Ni2Mn2Th5N9 [Immm], (001) surface | r2SCAN meta-GGA | non-dissociative H₂ adsorption energy with the r2SCAN functional -0.08 eV
(110)-oriented tetragonal Nb₅P₄ surface [I4/m] | r2SCAN meta-GGA | non-dissociative H₂ adsorption energy with the r2SCAN functional -0.28 eV
(100)-oriented tetragonal RhGaMn₂Zn₂O₈ surface [P4₃2₁2] | r2SCAN meta-GGA | non-dissociative H₂ adsorption energy with the r2SCAN functional -0.77 eV
LiRh4InGa4 [P4/m], (210) surface | r2SCAN meta-GGA | non-dissociative H₂ adsorption energy with the r2SCAN functional -0.12 eV
(010)-oriented orthorhombic Al₂Tb₃Pr₃Br₆ surface [Fmmm] | r2SCAN meta-GGA | non-dissociative H₂ adsorption energy with the r2SCAN functional -0.32 eV
(10-10)-oriented hexagonal Mo₃Mg₂O₈ surface [P6₃mc] | r2SCAN meta-GGA | non-dissociative H₂ adsorption energy with the r2SCAN functional -0.23 eV
(111)-oriented orthorhombic CaSr₃Ba₂Si₂O₁₀ surface [Cmmm] | r2SCAN meta-GGA | non-dissociative H₂ adsorption energy with the r2SCAN functional -0.15 eV
(101)-oriented tetragonal aluminium tantalate surface [P-42₁m] | r2SCAN meta-GGA | non-dissociative H₂ adsorption energy with the r2SCAN functional -0.23 eV